Calculated properties

We ran r²SCAN-D4/SMD//B3LYP-D4 with no outer waters on the aqueous equilibrium [La(H2O)9]³⁺ + C2H3O2⁻ ⇌ [La(C2H3O2)(H2O)8]²⁺ + H2O (ligand, in any protonation state: acetate) (remark: the same calculation in ωB97M-V/SMD missed its lab check; the method's mean absolute error on like measurements is 8.8 log units) and found that its log K for binding at 25 °C is 6.4.

We ran DLPNO-CCSD(T)/CBS//B3LYP-D4 plus ωB97M-V/SMD solvation with no outer waters on NH₃ binding to [Ga(NH₃)₅(H₂O)]³⁺ in water (giving [Ga(NH₃)₆]³⁺ + H₂O) (remark: the same calculation in ωB97M-V/SMD missed its lab check; the method's mean absolute error on like measurements is 9.5 log units) and found that its log K for binding at 25 °C is 4.2.

We ran PBE0-D3(BJ)/SMD//B3LYP-D4 with no outer waters on the aqueous equilibrium [Zr(H2O)8]⁴⁺ + Cl⁻ ⇌ [ZrCl(H2O)7]³⁺ + H2O (remark: the same calculation in ωB97M-V/SMD missed its lab check; the method's mean absolute error on like measurements is 8.8 log units) and found that its log K for binding at 25 °C is 8.7.

When aqueous-phase ligand substitution ([Cu(H₂O)₄]⁺ + C₅H₅N → [Cu(C₅H₅N)(H₂O)₂]⁺ + 2 H₂O) (ligand, in any protonation state: pyridine) is calculated with r²SCAN-D4/SMD//B3LYP-D4 with 12 explicit outer waters (remark: the same calculation in ωB97M-V/SMD missed its lab check; the method's mean absolute error on like measurements is 1.9 log units), the log K for binding at 25 °C is 6.6.

When the aqueous equilibrium [Fe(H2O)6]³⁺ + CH4N2O ⇌ [Fe(CH4N2O)(H2O)5]³⁺ + H2O (ligand, in any protonation state: urea) is calculated with PBE0-D3(BJ)/SMD//B3LYP-D4 with 12 explicit outer waters (remark: the same calculation in ωB97M-V/SMD missed its lab check; the method's mean absolute error on like measurements is 2.2 log units), the log K for binding at 25 °C is 3.2.

We ran ωB97M-V/SMD//B3LYP-D4 with no outer waters on the reaction [CrF₂(H₂O)₄]⁺ + F⁻ ⇌ [CrF₃(H₂O)₃] + H₂O in aqueous solution (remark: this method missed its lab check; the method's mean absolute error on like measurements is 8.1 log units; a structure keeps a stray imaginary mode) and found that its log K for binding at 25 °C is 17.2 and its ΔG° of reaction at 25 °C is -98.3 kJ/mol.

When N₂H₄ binding to [In(H₂O)₆]³⁺ in water (giving [In(N₂H₅)(OH)(H₂O)₄]³⁺ + H₂O) (ligand, in any protonation state: hydrazine) is calculated with r²SCAN-D4/SMD//B3LYP-D4 with no outer waters (remark: the same calculation in ωB97M-V/SMD missed its lab check; the method's mean absolute error on like measurements is 8.8 log units), the log K for binding at 25 °C is 6.7.

We ran PBE0-D3(BJ)/SMD//B3LYP-D4 with no outer waters on the reaction of [Cd(H₂O)₇]²⁺ with C₃H₃N₂⁻ in water to give [Cd(C₃H₄N₂)(OH)(H₂O)₄]⁺ and 2 H₂O (ligand, in any protonation state: imidazole) (remark: the same calculation in ωB97M-V/SMD missed its lab check; the method's mean absolute error on like measurements is 8.8 log units) and found that its log K for binding at 25 °C is 13.5.

We ran r²SCAN-D4/SMD//B3LYP-D4 with no outer waters on the reaction [Cd(H₂O)₇]²⁺ + C₄H₄O₆²⁻ ⇌ [Cd(C₄H₄O₆)(H₂O)₅] + 2 H₂O in aqueous solution (ligand, in any protonation state: L-tartrate) (remark: the same calculation in ωB97M-V/SMD missed its lab check; the method's mean absolute error on like measurements is 8.8 log units) and found that its log K for binding at 25 °C is 7.2.

We ran ωB97M-V/C-PCM//B3LYP-D4 with no outer waters on [Fe(H₂O)₆]³⁺(aq) + C₂H₄NO₂⁻(aq) ⇌ [Fe(C₂H₅NO₂)(OH)(H₂O)₄]²⁺(aq) + H₂O (ligand, in any protonation state: glycinate) (remark: the same calculation in ωB97M-V/SMD missed its lab check) and found that its log K for binding at 25 °C is 36.0.

When the complexation equilibrium [Zn(H₂O)₆]²⁺ + CHN₄⁻ ⇌ [Zn(CHN₄)(H₂O)₅]⁺ + H₂O in water (ligand, in any protonation state: tetrazolate) is calculated with PBE0-D3(BJ)/SMD//B3LYP-D4 with no outer waters (remark: the same calculation in ωB97M-V/SMD missed its lab check; the method's mean absolute error on like measurements is 8.8 log units), the log K for binding at 25 °C is 5.6.

When the aqueous equilibrium [AuCl2(H2O)2]⁺ + Cl⁻ ⇌ [AuCl3(H2O)] + H2O is calculated with ωB97M-V/SMD//B3LYP-D4 with 12 explicit outer waters plus a DLPNO-CCSD(T) correction found without them (remark: the same calculation in ωB97M-V/SMD missed its lab check; the method's mean absolute error on like measurements is 2.3 log units), the log K for binding at 25 °C is 4.8.

When the aqueous ligand substitution [RuF₄(H₂O)₂]⁻ + F⁻ → [RuF₅(H₂O)]²⁻ + H₂O is calculated with ωB97M-V/SMD//B3LYP-D4 with 12 explicit outer waters (remark: this method missed its lab check; the method's mean absolute error on like measurements is 1.8 log units), the log K for binding at 25 °C is -3.8 and the ΔG° of reaction at 25 °C is 21.8 kJ/mol.

When [Fe(H₂O)₆]²⁺(aq) + NH₃(aq) ⇌ [Fe(NH₃)(H₂O)₅]²⁺(aq) + H₂O is calculated with r²SCAN-D4/SMD//B3LYP-D4 with 12 explicit outer waters (remark: the same calculation in ωB97M-V/SMD missed its lab check; the method's mean absolute error on like measurements is 1.9 log units), the log K for binding at 25 °C is 3.6.

We ran PBE0-D3(BJ)/SMD//B3LYP-D4 with 12 explicit outer waters on [Sn(H₂O)₅]²⁺(aq) + NH₂OH(aq) ⇌ [Sn(NH₂OH)(H₂O)₄]²⁺(aq) + H₂O (ligand, in any protonation state: hydroxylamine) (remark: the same calculation in ωB97M-V/SMD missed its lab check; the method's mean absolute error on like measurements is 2.2 log units) and found that its log K for binding at 25 °C is -0.9.

We ran ωB97M-V/SMD//B3LYP-D4 with no outer waters on [Mn(NH₂OH)(H₂O)₅]²⁺(aq) + NH₂OH(aq) ⇌ [Mn(NH₂OH)₂(H₂O)₄]²⁺(aq) + H₂O (ligand, in any protonation state: hydroxylamine) (remark: this method missed its lab check; the method's mean absolute error on like measurements is 8.1 log units) and found that its log K for binding at 25 °C is 1.6 and its ΔG° of reaction at 25 °C is -8.9 kJ/mol.

When the complexation reaction [TaCl₅(H₂O)] + Cl⁻ ⇌ [TaCl₆]⁻ + H₂O in aqueous solution is calculated with PBE0-D3(BJ)/SMD//B3LYP-D4 with no outer waters (remark: the same calculation in ωB97M-V/SMD missed its lab check; the method's mean absolute error on like measurements is 8.8 log units), the log K for binding at 25 °C is 12.0.

When Ni(H₃SiO₄)(H₂O)₅+ + H₃SiO₄- = Ni(H₃SiO₄)₂(H₂O)₄ + H₂O (aqueous) (ligand, in any protonation state: silicate) is calculated with ωB97M-V/SMD//B3LYP-D4 with no outer waters (remark: this method missed its lab check; the method's mean absolute error on like measurements is 8.1 log units), the log K for binding at 25 °C is 6.7 and the ΔG° of reaction at 25 °C is -38.0 kJ/mol.

We ran r²SCAN-D4/SMD//B3LYP-D4 with no outer waters on the aqueous equilibrium [Fe(H2O)6]³⁺ + C3H5NO2S²⁻ ⇌ [Fe(C3H5NO2S)(H2O)3]⁺ + 3 H2O (ligand, in any protonation state: L-cysteinate) (remark: the same calculation in ωB97M-V/SMD missed its lab check; the method's mean absolute error on like measurements is 8.8 log units; a ligand is largely a radical, so the oxidation state is only formal) and found that its log K for binding at 25 °C is 48.7.

We ran r²SCAN-D4/SMD//B3LYP-D4 with no outer waters on the solution equilibrium F^- + [FeF₅(H₂O)]^2- <=> [FeF₆]^3- + H₂O with water as the solvent (remark: the same calculation in ωB97M-V/SMD missed its lab check; the method's mean absolute error on like measurements is 8.8 log units) and found that its log K for binding at 25 °C is 5.4.

We ran r²SCAN-D4/SMD//B3LYP-D4 with 12 explicit outer waters on the aqueous-phase ligand exchange [Fe(NO₃)₂(H₂O)₄]⁺ + NO₃⁻ → [Fe(NO₃)₃(H₂O)₂] + 2 H₂O (ligand, in any protonation state: nitrate) (remark: the same calculation in ωB97M-V/SMD missed its lab check; the method's mean absolute error on like measurements is 1.9 log units) and found that its log K for binding at 25 °C is 4.2.

We ran ωB97M-V/SMD//B3LYP-D4 with 12 explicit outer waters plus a DLPNO-CCSD(T) correction found without them on [Zn(H₂O)₆]²⁺(aq) + C₂H₃N₃(aq) ⇌ [Zn(C₂H₃N₃)(H₂O)₅]²⁺(aq) + H₂O (ligand, in any protonation state: 1,2,3-triazole) (remark: the same calculation in ωB97M-V/SMD missed its lab check; the method's mean absolute error on like measurements is 2.3 log units) and found that its log K for binding at 25 °C is 2.3.

When [Ru(H₂O)₆]³⁺(aq) + C₂H₃O₂⁻(aq) ⇌ [Ru(C₂H₃O₂)(H₂O)₅]²⁺(aq) + H₂O (ligand, in any protonation state: acetate) is calculated with ωB97M-V/C-PCM//B3LYP-D4 with no outer waters (remark: the same calculation in ωB97M-V/SMD missed its lab check), the log K for binding at 25 °C is 26.9.

We ran ωB97M-V/SMD//B3LYP-D4 with 12 explicit outer waters on the complexation equilibrium [Co(H₂O)₆]²⁺ + C₃H₃N₂⁻ ⇌ [Co(C₃H₄N₂)(OH)(H₂O)₄]⁺ + H₂O in water (ligand, in any protonation state: imidazole) (remark: this method missed its lab check; the method's mean absolute error on like measurements is 1.8 log units) and found that its log K for binding at 25 °C is 10.4 and its ΔG° of reaction at 25 °C is -59.6 kJ/mol.